Computed values

r2SCAN meta-GGA gives CaLa2ZrSe6 in Pnnm a V/N of 26.7 A^3/atom. r²SCAN+rVV10 gives Sr₂SnWO₆ in P2₁, no. 4 a V/N of 15.2 A^3/atom.